Within HSE06@PBE, a nanosheet of antimony monophosphide (remark: doubtful: the step to a band edge, which was taken from another method's bands, may not hold here) is found to have an ionization potential of 4.19 eV.